Computed values

| Compound | Symmetry | Case | Method | Remark | Result |
|---|---|---|---|---|---|
| ordered Mg$_{0.75}$Zn$_{0.25}$O | Pm-3m, #221 | +0.8% biaxial strain in the (001) plane | SCAN | - | E(ε) − E(0) 1.074 meV/atom; direction-averaged in-plane stress σ$_{ip}$ (positive for tension) 2.624 GPa |
| CuCrO$_2$ | C2/m, #12 | -0.5% biaxial strain in the (001) plane | PET-OMat-S (machine-learned potential) | doubtful | E(ε) − E(0) 0.405 meV/atom; direction-averaged in-plane stress σ$_{ip}$ (positive for tension) -1.133 GPa |
| ordered Ga$_{0.5}$Al$_{1.5}$O$_3$ | R3, #146 | +1% uniaxial strain along [0001] | PET-MAD-S 1.6 (machine-learned potential) | - | E(ε) − E(0) 1.125 meV/atom; uniaxial stress (tension positive) 3.985 GPa |
| YScIn2N4 | I4/mmm | +4.5% shear strain between [001] and [100] | SevenNet-l3i5 (machine-learned potential) | - | E(ε) − E(0) 7.252 meV/atom; shear stress σ$_s$ 3.936 GPa |
| ordered Ga$_{0.2}$Al$_{0.8}$Sb | Cm, #8 | +2.4% biaxial strain in the (100) plane | PET-OMat-S (machine-learned potential) | - | E(ε) − E(0) 10.02 meV/atom; direction-averaged in-plane stress σ$_{ip}$ (positive for tension) 2.166 GPa |
| B1 LaAs | - | +0.5% uniaxial strain along [110] | optB88-vdW | - | E(ε) − E(0) 0.213 meV/atom; uniaxial stress (tension positive) 0.458 GPa |
| C | - | nanosheet, +2.25% uniaxial strain in its plane, at right angles to a shortest lattice vector | DFT (LDA) | - | E(ε) − E(0) 12.62 meV/atom; 2D uniaxial stress σ (positive in tension) 7.647 N/m |
| ordered Ba$_{0.75}$Sr$_{0.25}$O | Pm-3m, #221 | +0.75% shear strain between [110] and [001] | rigid-ion Morse (force field) | - | E(ε) − E(0) 0.067 meV/atom; shear stress σ$_s$ 0.143 GPa |